Calculated properties

According to PBE0-D3(BJ)/SMD//B3LYP-D4, the aqueous cleavage of the Si-N bond of SiF3-NHSi(NH2)3 (a cluster model of silicon nitride) by HF (3 further explicit waters, etchant at 1 mol/L, associative path) (remark: this method missed its lab check) has a Gibbs energy ΔG at 25 °C of the third intermediate (an adduct) referenced to infinitely separated reactants of -59.6 kJ mol⁻¹, a ΔG_TS4 relative to the sum of the isolated reactants (Si-N scission, T = 25 °C) of -51.3 kJ mol⁻¹ and a relative Gibbs energy of the post-reaction complex (25 °C, separated reactants as zero) of -65.6 kJ mol⁻¹.

According to LC-ωPBE-D3(BJ)/SMD//B3LYP-D4, aqueous-phase rupture of the Si–O linkage by the HF/H3O⁺ pair in tin silicate modeled as the cluster SiF3-OSn(OH)3 (3 additional explicit water molecules, 1 M preassociated etchant, associative pathway) (remark: this method missed its lab check; includes the metal's uptake of water; the metal may hold too few waters; forms with a further bridge, which can be much lower, were left out) has a Gibbs energy ΔG at 25 °C of the third intermediate (an adduct) referenced to infinitely separated reactants of -66.7 kJ mol⁻¹, a ΔG(TS4) vs. separated reactants (Si-O breaks, H transfer, 25 °C) of -31.7 kJ mol⁻¹ and a relative Gibbs energy of the post-reaction complex (25 °C, separated reactants as zero) of -47.8 kJ mol⁻¹.

At the ωB97M-V/SMD//B3LYP-D4 level, the TiF3-NHTi(OH)3 + H2O2 reaction (aq, Ti–N cleavage, O–O retained, cluster model of oxidized Ti nitride surface) (3 extra explicit H2O, [etchant] = 1 M, incoming ligand coordinates to the metal first) (remark: this method missed its lab check; includes the metal's uptake of water; the metal may hold too few waters; forms with a further bridge, which can be much lower, were left out) shows a G_rel of intermediate 3 (bond intact, new non-H2O ligand on metal, zero at separated reactants, 25 °C) of -104.7 kJ mol⁻¹, a ΔG_TS4 relative to the sum of the isolated reactants (Ti-N scission, T = 25 °C) of -88.2 kJ mol⁻¹ and a relative Gibbs energy of the post-reaction complex (25 °C, separated reactants as zero) of -173.3 kJ mol⁻¹.

At the PBE0-D3(BJ)/SMD//B3LYP-D4 level, aqueous Si–N hydrolysis of the Si(NHSiH3)(NH2)2-NHSiH3 cluster model of SiN_x with water as the attacking species (+3 explicit H2O, pure H2O, associative) (remark: this method missed its lab check) shows a Gibbs energy ΔG at 25 °C of the third intermediate (an adduct) referenced to infinitely separated reactants of 35.8 kJ mol⁻¹.

According to ωB97M-V/SMD//B3LYP-D4, Si-O bond breaking by acid hydrolysis (H3O⁺, aqueous) in the Si(OH)F2-OSiH3 cluster model of SiO2 (1 M etchant, 6 more waters treated explicitly, associative channel) (remark: this method missed its lab check; probably too high, as the hydronium must stay beside the bond) has a Gibbs energy ΔG at 25 °C of the third intermediate (an adduct) referenced to infinitely separated reactants of 55.4 kJ mol⁻¹ and a relative Gibbs energy of the post-reaction complex (25 °C, separated reactants as zero) of 36.2 kJ mol⁻¹.

At the r2SCAN-D4/SMD//B3LYP-D4 level, Sn–O bond cleavage in Sn(OH)3-OSn(OH)3 (a cluster model of SnO2) by HF2⁻ in aqueous solution (6 extra explicit H2O, [etchant] = 1 M, incoming ligand coordinates to the metal first) (remark: this method missed its lab check; includes the metal's uptake of water; the metal may hold too few waters; forms with a further bridge, which can be much lower, were left out) shows a G_rel of intermediate 3 (bond intact, new non-H2O ligand on metal, zero at separated reactants, 25 °C) of -123.5 kJ mol⁻¹ and a relative Gibbs energy of the post-reaction complex (25 °C, separated reactants as zero) of -158.1 kJ mol⁻¹.

At the ωB97M-V/SMD//B3LYP-D4 level, the aqueous cleavage of the Si-O bond of SiF3-OSi(OH)3 (a cluster model of SiO2) by H3PO4 (4 further explicit waters, etchant at 1 mol/L, associative path) (remark: this method missed its lab check) shows a Gibbs energy ΔG at 25 °C of the third intermediate (an adduct) referenced to infinitely separated reactants of 15.0 kJ mol⁻¹, a G(INT4, adduct) − G(separated reactants) at 25 °C of 36.0 kJ mol⁻¹ and a relative Gibbs energy of the post-reaction complex (25 °C, separated reactants as zero) of 17.7 kJ mol⁻¹.

According to DLPNO-CCSD(T)/CBS//B3LYP-D4 plus ωB97M-V/SMD solvation, the aqueous cleavage of the Si-Si bond of SiH(NH2)2-SiH3 (a cluster model of silicon-rich nitride) by water (+3 explicit H2O, pure H2O, associative) (remark: this method missed its lab check) has a Gibbs energy ΔG at 25 °C of the third intermediate (an adduct) referenced to infinitely separated reactants of -16.5 kJ mol⁻¹, a Gibbs energy of the fourth transition state relative to the separated reactants (Si-Si breaks, 25 °C) of 13.8 kJ/mol, a Gibbs energy of the fourth intermediate relative to the separated reactants, with the bond broken and a new group on the center, 25 °C of -22.6 kJ mol⁻¹, a TS5 Gibbs free energy w.r.t. reactants at infinite separation (H transfer, 25 °C) of -13.3 kJ mol⁻¹ and a relative Gibbs energy of the post-reaction complex (25 °C, separated reactants as zero) of -119.4 kJ mol⁻¹.

According to PBE0-D3(BJ)/SMD//B3LYP-D4, HF2⁻-mediated Si–N bond breaking in the Si(NH2)2(OH)-NHSiH3 cluster model of silicon nitride in water (1 M etchant, 2 more waters treated explicitly, associative channel) (remark: this method missed its lab check) has a Gibbs energy ΔG at 25 °C of the third intermediate (an adduct) referenced to infinitely separated reactants of 36.6 kJ mol⁻¹, a ΔG(TS4) vs. separated reactants (Si-N breaks, H transfer, 25 °C) of 48.3 kJ mol⁻¹ and a relative Gibbs energy of the post-reaction complex (25 °C, separated reactants as zero) of -38.2 kJ mol⁻¹.

According to PBE0-D3(BJ)/SMD//B3LYP-D4, hydrolysis of SiF3–N(CH3)SiH3 (a cluster mimicking SiCN) at the Si–N bond promoted by H3PO4(aq) (1 M etchant, 3 more waters treated explicitly, associative channel) (remark: this method missed its lab check) has a Gibbs energy ΔG at 25 °C of the third intermediate (an adduct) referenced to infinitely separated reactants of -33.6 kJ mol⁻¹, a ΔG(TS4) vs. separated reactants (Si-O breaks, H transfer, 25 °C) of 15.0 kJ mol⁻¹, a G(INT4, adduct) − G(separated reactants) at 25 °C of -12.4 kJ mol⁻¹ and a relative Gibbs energy of the post-reaction complex (25 °C, separated reactants as zero) of -29.7 kJ mol⁻¹.

At the LC-ωPBE-D3(BJ)/SMD//B3LYP-D4 level, NH3-assisted hydrolysis of the Si–O bond in the silicon oxynitride cluster model Si(NH2)2(OH)-OSiH3 in aqueous solution (1 M etchant, 3 more waters treated explicitly, associative channel) (remark: this method missed its lab check) shows a Gibbs energy ΔG at 25 °C of the third intermediate (an adduct) referenced to infinitely separated reactants of -9.9 kJ mol⁻¹, a ΔG‡ of TS4 measured from the separated reactants at 25 °C (step with 2 H transfers) of 26.5 kJ mol⁻¹, a G(INT4, adduct) − G(separated reactants) at 25 °C of 11.8 kJ mol⁻¹, a Gibbs energy of the fifth transition state relative to the separated reactants (Si-O forms, 25 °C) of 58.2 kJ/mol, a ΔG for forming the fifth intermediate, an adduct, from the separate reactants at 25 °C of -17.5 kJ mol⁻¹ and a ΔG(TS6, Si–O cleavage) vs. separated reactants at 25 °C of 49.1 kJ mol⁻¹.

At the ωB97M-V/SMD//B3LYP-D4 level, the oxidation of the Al–P bond in the AlP cluster model AlCl2(H2O)-PH2 by H2O2 in aqueous solution (3 extra explicit H2O, [etchant] = 1 M, multistep oxidation pathway) (remark: this method missed its lab check; includes the metal's uptake of water; the metal may hold too few waters) shows a G_rel of intermediate 3 (bond intact, new non-H2O ligand on metal, zero at separated reactants, 25 °C) of -55.6 kJ mol⁻¹ and a relative Gibbs energy of the post-reaction complex (25 °C, separated reactants as zero) of -443.1 kJ mol⁻¹.

At the r2SCAN-D4/SMD//B3LYP-D4 level, the aqueous cleavage of the Si-P bond of SiF3-PH2 (a cluster model of phosphorus-doped silicon) by HF (1 M etchant, 3 more waters treated explicitly, associative channel) (remark: this method missed its lab check) shows a Gibbs energy ΔG at 25 °C of the third intermediate (an adduct) referenced to infinitely separated reactants of -68.7 kJ mol⁻¹, a ΔG(TS4) vs. separated reactants (Si-P breaks, H transfer, 25 °C) of -53.4 kJ mol⁻¹ and a relative Gibbs energy of the post-reaction complex (25 °C, separated reactants as zero) of -84.7 kJ mol⁻¹.

According to r2SCAN-D4/SMD//B3LYP-D4, Si–O bond cleavage in SiF3-OSi(OH)3 (a cluster model of SiO2) by OH⁻ in aqueous solution (1 M etchant, 6 more waters treated explicitly, associative channel) (remark: this method missed its lab check) has a Gibbs energy ΔG at 25 °C of the third intermediate (an adduct) referenced to infinitely separated reactants of -63.7 kJ mol⁻¹, a G(INT4, adduct) − G(separated reactants) at 25 °C of -38.9 kJ mol⁻¹, a ΔG for forming the fifth intermediate, an adduct, from the separate reactants at 25 °C of -45.6 kJ mol⁻¹ and a relative Gibbs energy of the post-reaction complex (25 °C, separated reactants as zero) of -77.5 kJ mol⁻¹.